Task: estimate the r2SCAN result for a (110)-oriented L21 TiFe2Al surface (8.1 Å film) (remark: doubtful).
Answer: workfunction 4.53 eV

Task: estimate the MS0 result for Si-site In (site 2 of 7) in triclinic ordered Ge3.5Si3.5C [P1, No. 1] (1 in 14) (remark: doubtful: it includes the strain energy of another functional's geometry).
Answer: substitution energy 1.46 eV

Q: What does r2SCAN give for monoclinic InAu5Sb2 [P21/m, No. 11]?
A: The separation of the closest pair of atoms is 2.713 Å.

Q: What does r2SCAN give for La3ScO [Pm-3m]?
A: The cell parameter a is 5.127 Å.

Q: What does r2SCAN give for a (11-20)-oriented hexagonal V4InC2Sb surface [P-6m2, No. 187] (4.6 Å film)?
A: The workfunction is 4.25 eV.

Task: estimate the vdW-DF-cx result for the (11-20) surface of MoPd3 [R-3m] (4.1 Å film).
Answer: near-Fermi-level density of states (DOS, window half-width ≈ 0.2 eV) 1.343 states/eV per atom

Q: What does HSE06 give for a (010)-oriented monoclinic Cr2Ag2SbS6 surface [C2/m, No. 12] (5.4 Å film)?
A: The calculated electronic band gap is 0.83 eV.

Task: estimate the r2SCAN result for Si-site Ni (site 2 of 3) in hexagonal Mg9Si5 [P63/m, No. 176] (1 in 10).
Answer: substitution energy 0.76 eV

Task: estimate the HSE06 result for tetragonal LaTaO4 [I41/a, No. 88].
Answer: cell parameter a 5.402 Å, c 11.60 Å, mass per unit volume 7.533 g cm⁻³, nearest-neighbor distance averaged over all atoms 1.974 Å and separation of the closest pair of atoms 1.868 Å

Q: What does optPBE-vdW give for tetragonal HgAl2S4 [I-4, No. 82]?
A: The calculated largest energy gap near the Fermi level is 2.108 eV and the calculated HOMO-LUMO energy gap ΔEHL is 2.108 eV.

Q: What does HISS give for a (11-20)-oriented hexagonal ScAuIn surface [P-6m2, No. 187] (11.6 Å film)?
A: The calculated electronic band gap is 0.00 eV.

Q: What does r2SCAN give for orthorhombic ZrTi2Pt4Si4 [Imm2, No. 44]?
A: The transverse elastic wave velocity in the polycrystal is 2.878 km s⁻¹ and the θD^el is 383.4 K.

Task: estimate the PET-MAD-S 1.6 (machine-learned potential) result for hexagonal HfRh6SiP3 [P-6, No. 174].
Answer: ΔEf -0.93 eV/atom

Q: What does r2SCAN give for a (11-20)-oriented trigonal CaAu2AgAl2 surface [P-3m1, No. 164] (8.9 Å film)?
A: The workfunction is 4.17 eV.

Task: estimate the LDA result for hexagonal Nb3S4 [P63/m, No. 176].
Answer: near-Fermi-level density of states (DOS, window half-width ≈ 0.4 eV) 0.450 states/eV per atom

Task: estimate the r2SCAN result for a neutral Ti vacancy (12-fold site) in rhombohedral TiW [R3, No. 146] (32-atom cell) (remark: doubtful: the average over energy may be far from the value at the Fermi level itself, and can even change the other way).
Answer: near-Fermi-level density of states (DOS, window half-width ≈ 0.4 eV) 0.952 states/eV per atom

Task: estimate the HISS result for a (010)-oriented orthorhombic FeCo2B surface [Pnma, No. 62] (16.3 Å film) (remark: doubtful: it includes the strain energy of another functional's geometry).
Answer: specific surface energy 1.95 J m⁻²

Task: estimate the r2SCAN result for hexagonal ZrAuCu [P-6m2, No. 187].
Answer: near-Fermi-level density of states (DOS, window half-width ≈ 0.4 eV) 0.598 states/eV per atom

Q: What does PBEsol give for Zr-site Hf (next to 1 N) in tetragonal Zr2Nb2CN [P4mm, No. 99] (12.5% Hf)?
A: The near-Fermi-level density of states (DOS, window half-width ≈ 0.4 eV) is 0.723 states/eV per atom.

Q: What does r2SCAN give for a (001)-oriented monoclinic WInO4 surface [P21/c, No. 14] (10.6 Å film)?
A: The electron affinity χ is 4.65 eV.

Q: What does PBEsol give for rhombohedral MgPdO3 [R-3, No. 148]?
A: The V/N is 10.5 Å3/atom.

Q: What does PBEsol give for the (110) surface of Sr3Cu4Al2 [C2/m] (8.0 Å film)?
A: The workfunction is 2.87 eV.

Task: estimate the LDA+U result for Cu-site Bi in monoclinic Na3Cu2SbO6 [C2/m, No. 12] (1 in 6) (remark: not the ground state).
Answer: cell spin magnetic moment 4 Bohr magnetons and max. atomic spin moment ms 0.592 Bohr magnetons

Task: estimate the PBEsol result for a (10-10)-oriented hexagonal SrRuGe3 surface [P63/mmc, No. 194] (10.6 Å film).
Answer: specific surface energy 1.11 J m⁻²